Computed values

[DFT-PBE] gold dioxide [P42/mnm]: density of states within about 0.2 eV of the Fermi energy = 0.302 states/eV per atom
[HSE06@PBE] CsPbIClBr [Pmmm], +3% shear strain between [010] and [100]: theoretical E_gap = 1.9 eV
[DFT-PBE] LaGeAlTiO6 [F-43m] (remark: doubtful): reciprocal of the direction-averaged inverse hole effective mass = 1.227 mₑ
[DFT-PBEsol] Ti8CN3 [C222], (001) biaxial strain, ε = +2%: density of states within about 0.4 eV of the Fermi energy = 0.513 states/eV per atom, strain-induced change in total energy = 8.884 meV/atom, avg. in-plane stress (+ = tension) = 5.710 GPa
[GFN1-xTB (tight binding)] ZrS2, sheet: lowest zone-center optical phonon frequency (negative if imaginary) = 164.2 1/cm
[DFT-PBEsol] Na3PaF8 [I4/mmm], +2.4% uniaxial strain along [001] (remark: without LO-TO splitting): highest phonon wavenumber at q = 0 (without LO–TO splitting) = 529 1/cm
[DFT-PBEsol] VReS4, two-dimensional (2D) nanosheet, biaxial in-plane strain ε = +1%: CBM depth below vacuum = 4.5 eV
[PET-MAD-S 1.6 (machine-learned potential)] Hf4CN3 [Cmmm], uniaxial strain ∥ [100]: -3%: strain-induced change in total energy = 11.66 meV/atom, uniaxial stress (tension positive) = -10.42 GPa
[MACE-MPA-0+D3(BJ) (machine-learned potential)] ordered In0.75Ga0.25S [P3m1]: mean atomic volume = 26 Å³ per atom
[DFT (r2SCAN)] In2GaSb3 [Imm2]: theoretical E_gap = 0.0 eV
[PET-OMat-S (machine-learned potential)] Zr2NCl [P-6m2]: elastic stiffness constant C44 = 65.51 GPa, Hill-averaged Poisson ratio = 0.216, longitudinal sound speed in the polycrystalline material = 5.942 km/s, speed of sound (shear waves, polycrystal) = 3.578 km/s, θ_D from elastic constants = 474.0 K
[DFT (r2SCAN)] Hf3ZrO8 [P1]: formation energy per atom = -3.9 eV atom⁻¹